Q: What does DFT (r2SCAN) give for Pd7MgSi2 (space group I4/mmm, #139)?
A: The formation energy is -0.64 eV atom⁻¹.

Q: What does DFT (r2SCAN) give for NaTeO2Cl (space group P21/m, #11)?
A: The formation energy is -1.45 eV atom⁻¹.